Formula	Space group	System	Functional	Computed bandgap [eV]
GeNiRuSi	Pmn2_1	-1% uniaxial strain parallel to [100]	LDA	0.0